Calculated properties

1. the aqueous cleavage of the Si-O bond of Si(C3H7)(OH)2-OSiH3 (a cluster model of a low-k film or a silane's monolayer) by water (helped by H3PO4), 3 further explicit waters, etchant at 1 mol/L, associative path: ωB97M-V/SMD//B3LYP-D4 (remark: this method missed its lab check) complexation free energy at 25 °C (reactant complex minus separated reactants) 31.8 kJ/mol, Gibbs energy of activation Δ‡G for TS1 measured from the isolated reactants (formation of the Si-O bond, 25 °C) 84.0 kJ/mol, Gibbs free energy of the intermediate (adduct) relative to the separated reactants at 25 °C 79.7 kJ/mol, free energy at 25 °C of the transition state TS2 for Si–O cleavage with 2-fold H transfer relative to the reactants at infinite separation 92.6 kJ/mol, G(product complex) − G(separated reactants) at 25 °C 49.0 kJ/mol
2. the aqueous cleavage of the Si-N bond of Si(NH2)2F-NH2 (a cluster model of silicon nitride) by HF, 3 further explicit waters, etchant at 1 mol/L, associative path: ωB97M-V/C-PCM//B3LYP-D4 (remark: this method missed its lab check) complexation free energy at 25 °C (reactant complex minus separated reactants) 22.4 kJ/mol, Gibbs energy of activation Δ‡G for TS1 measured from the isolated reactants (formation of the Si-F bond, 25 °C) 30.6 kJ/mol, Gibbs free energy of the first intermediate (adduct) relative to the separated reactants at 25 °C -40.1 kJ/mol, Gibbs free energy of the second intermediate (adduct) relative to the separated reactants at 25 °C -40.7 kJ/mol, ΔG$_{TS2}$ relative to the free reactants (Si-N breaking, T = 25 °C) -19.1 kJ/mol, G(product complex) − G(separated reactants) at 25 °C -123.6 kJ/mol
3. aqueous cleavage of the Si-O bond of Si(OH)2(O⁻)-OSiH3 (a cluster model of SiO2 in an alkali) by HF, plus 3 explicit H2O, etchant conc. 1 M, proceeding associatively: ωB97M-V/C-PCM//B3LYP-D4 (remark: this method missed its lab check) complexation free energy at 25 °C (reactant complex minus separated reactants) -66.1 kJ/mol, Gibbs energy of activation Δ‡G for TS1 measured from the isolated reactants (formation of the Si-F bond, 25 °C) -40.7 kJ/mol, Gibbs free energy of the intermediate (adduct) relative to the separated reactants at 25 °C -54.2 kJ/mol, ΔG$_{TS2}$ relative to the free reactants (Si-O breaking, T = 25 °C) -17.7 kJ/mol, G(product complex) − G(separated reactants) at 25 °C -54.6 kJ/mol
4. the aqueous cleavage of the Ge-H bond of Ge(GeH3)2F-H (a cluster model of germanium) by water, 3 further explicit waters, in pure water, associative path: LC-ωPBE-D3(BJ)/SMD//B3LYP-D4 (remark: this method missed its lab check) complexation free energy at 25 °C (reactant complex minus separated reactants) 20.9 kJ/mol, Gibbs free energy of the intermediate (adduct) relative to the separated reactants at 25 °C 18.7 kJ/mol, ΔG(TS2) vs. separated reactants (Ge-H breaks, 4 H transfers, 25 °C) 138.7 kJ/mol, G(product complex) − G(separated reactants) at 25 °C 2.6 kJ/mol
5. Si–O bond cleavage in the silicon oxynitride cluster model Si(NH$_2$)(OH)$_2$-OSiH$_3$ by HF together with H$_3$O⁺ in aqueous solution, 3 more waters included explicitly, 1 mol dm⁻³ etchant with its components already associated, proceeds associatively: LC-ωPBE-D3(BJ)/SMD//B3LYP-D4 (remark: this method missed its lab check) complexation free energy at 25 °C (reactant complex minus separated reactants) -21.0 kJ/mol, Gibbs energy of activation Δ‡G for TS1 measured from the isolated reactants (formation of the Si-F bond, 25 °C) -2.4 kJ/mol, Gibbs free energy of the intermediate (adduct) relative to the separated reactants at 25 °C -55.5 kJ/mol, G$_{rel}$ of transition state 2 (H transfer and Si–O bond rupture, 25 °C, zero at the isolated reactants) -4.4 kJ/mol, G(product complex) − G(separated reactants) at 25 °C -31.4 kJ/mol
6. oxidation of Si(OH)$_3$–GeH$_3$ (SiGe model cluster) at the Si–Ge bond by CH3COOOH(aq), 3 extra explicit H2O, [etchant] = 1 M, multistep oxidation pathway: ωB97M-V/SMD//B3LYP-D4 (remark: this method missed its lab check) complexation free energy at 25 °C (reactant complex minus separated reactants) 18.6 kJ/mol, Gibbs free energy of the first transition state (Si-O bond formation and H transfer) relative to the separated reactants at 25 °C 81.2 kJ/mol, Gibbs free energy of the first intermediate (adduct) relative to the separated reactants at 25 °C 65.1 kJ/mol, Gibbs free energy of the second intermediate (adduct) relative to the separated reactants at 25 °C 44.8 kJ/mol, Gibbs energy of the third transition state relative to the separated reactants (Ge-O forms, Si-Ge breaks, O-O breaks and H transfer, 25 °C) 74.0 kJ/mol, G(product complex) − G(separated reactants) at 25 °C -465.9 kJ/mol
7. the aqueous cleavage of the Si-O bond of Si(CH3)2(OH)-OSi(OH)3 (a cluster model of a low-k organosilicate) by HF2⁻, 3 further explicit waters, etchant at 1 mol/L, direct path with no adduct: ωB97M-V/SMD//B3LYP-D4 (remark: this method missed its lab check) complexation free energy at 25 °C (reactant complex minus separated reactants) 0.1 kJ/mol, ΔG(separated reactants → TS, 25 °C) for concerted Si–F formation, Si–O cleavage and H transfer 79.0 kJ/mol, G(product complex) − G(separated reactants) at 25 °C 6.2 kJ/mol
8. the aqueous cleavage of the Ga-N bond of Ga(OH)2(H2O)-NHGa(OH)2(H2O) (a cluster model of GaN) by water (helped by NH3), 3 further explicit waters, etchant at 1 mol/L, hydrolysis: r²SCAN-D4/SMD//B3LYP-D4 (remark: this method missed its lab check; includes the metal's uptake of water; the metal may hold too few waters; forms with a further bridge, which can be much lower, were left out) complexation free energy at 25 °C (reactant complex minus separated reactants) -34.7 kJ/mol, free energy barrier to Ga–N bond breaking measured from the isolated reactants at 25 °C 24.1 kJ/mol, G(product complex) − G(separated reactants) at 25 °C -44.2 kJ/mol